First-principles data

Compound  Space group  Theory  Remark  Result
potassium ruthenate (K₂RuO₄)  Pnma  r2SCAN+rVV10  -  mass density 3.34 g/cc; ΔE vs. competing phases 47 meV per atom; cohesive energy per atom 4.34 eV per atom
CuRb₃C₄  R-3m  r²SCAN  -  optical dielectric constant calculated with r2SCAN 2.81
CrP₂O₆  C2  r2SCAN+U  -  volume per atom 17 A^3/atom
SnPd₂Er  Fm-3m  r²SCAN  -  enthalpy of formation -0.9 eV per atom
NiZr2NbTe6  P6322  LDA  -  volume per atom 23 A^3/atom
AgBiOS  P4/nmm  PBE  -  enthalpy of formation -0.6 eV per atom
Cs3PO3S  P21/m  G0W0 with the Bethe-Salpeter equation (from r2SCAN)  estimated for the indirect exciton, with the direct one at 4.77 eV  calculated optical gap E_opt from G_0W_0 plus the Bethe-Salpeter equation 4.68 eV
Hg₂AsCl₂  C2/m  HSE06  -  calculated direct band gap 2.75 eV
Ni₂Cu₅O₇  P-1  r²SCAN  -  calculated bandgap energy 0.6 eV
BeBaSi₂Te₆  P1  r²SCAN  -  calculated bandgap energy 1.7 eV
Be₂Fe₇  R-3  r²SCAN  -  mass density 6.98 g/cc; ΔE vs. competing phases 83 meV per atom; cohesive energy per atom 4.47 eV per atom; N(EF) 0.54 per eV per atom
Zn₇Nd₂Ca₃  Pbcm  r²SCAN  -  enthalpy of formation -0.2 eV per atom